* cubic AcAs (Fm3̄m, no. 225): r2SCAN+rVV10 magnetic moment 0.00 μB per atom
* monoclinic B₅GeSi (C2, no. 5): PBEsol formation energy 0.02 eV per atom
* rhombohedral In₇K₂Ni₉Sb₄ (R3̄m, no. 166): r2SCAN+rVV10 bulk modulus 59 GPa
* rhombohedral magnesium zirconium trioxide (R3̄, no. 148), (0001) surface plane: the study of adsorption in HSE06 (starting from r2SCAN's structures) adsorption energy of F by HSE06 2.03 eV
* tetragonal GeHf₂Pt₂Sn (I4̄2d, no. 122), (001) surface plane: r2SCAN+rVV10 surface energy 2.26 J/m²
* orthorhombic O₄SbSc (Pnc2, no. 30): an optimally tuned hybrid with spin-orbit coupling calculated band gap 5.11 eV
* 2H-carborundum (P6₃mc, no. 186): r2SCAN+rVV10 calculated band gap 2.60 eV; vs measured: band gap = 3.3 eV (2H, 298 K, indirect, approximate)
* LiBa3LuSi2N6 (Cc): HSE06 calculated band gap 2.93 eV
* trigonal GdN₃Zr₂ (P3̄m1, no. 164): r2SCAN density 8.15 g/cm³, energy above competing phases 10 meV/atom, cohesive energy 6.87 eV/atom, states at Fermi level 0.26 per eV per atom
* tetragonal dialuminum tritelluride (I4̄2d, no. 122): r2SCAN magnetic moment 0.00 μB per atom
* tetragonal O₄RuSr (I4₁/amd, no. 141): r2SCAN largest atomic moment 0.78 μB, magnetisation 0.00 T, lead of parallel spins over the best other order -19 meV per magnetic atom
* monoclinic La₁₇RuScSi₁₈Zn₁₇ (Cm, no. 8): r2SCAN formation energy -0.69 eV per atom
* K4Cu2Te2S (C2/c), (110) surface: r2SCAN surface energy 0.27 J/m²
* InAlSe2 (I4/mcm), (110) surface: r2SCAN+rVV10 work function 4.63 eV
* orthorhombic thallous tungstate (Fddd, no. 70): r2SCAN+rVV10 formation energy -1.74 eV per atom; vs measured: Tl2WO4 (phase not stated): formation enthalpy = -1159 kJ/mol (298 K)
* PdSbS (Pca21): r2SCAN+rVV10 formation energy -0.43 eV per atom